Computed values

We ran RPBE//rev-vdW-DF2 on H loss from adsorbed HCOOH to give HCOO* and H* on Ru(10$\bar{1}$5) after preadsorption of 1.8 C5H5 per nm² (supercell area of 1.69 nm²) (remark: the clean surface's cell may differ in width) and found that its change in transition-state energy from the clean surface, with both energies relative to the gas is 0.05 eV.

When the reaction HCOOH* → HCOO* + H* on Rh(111) precovered with 1.9 (MeCp) per nm² (1.57 nm² cell) is calculated with RPBE//rev-vdW-DF2 (remark: the clean surface's cell may differ in width), the change in transition-state energy from the clean surface, with both energies relative to the gas is 0.06 eV.